Computed values

According to DFT-PBEsol, orthorhombic AlCoPtNi [Pmmm] (+2% strain along [001], no Poisson relaxation) has a net magnetization of 0.45 μB per atom.

At the optB88-vdW level, trigonal Mo<sub>4</sub>S<sub>3</sub>Se<sub>4</sub>Te [P3m1] shows an E<sub>form</sub> of -0.71 eV/atom.

At the rigid-ion Morse (force field) level, rhombohedral zinc metastannate [R3c] (+1% equibiaxial strain in (0001)) shows a cell volume per atom of 11.2 Å^3/atom.

At the DFT-PBE level, orthorhombic Ba<sub>2</sub>Co<sub>5</sub>Si<sub>4</sub> [Cmce] shows an a of 10.20 angstrom, a b-axis length of 13.14 angstrom and a unit cell dimension c of 5.498 angstrom.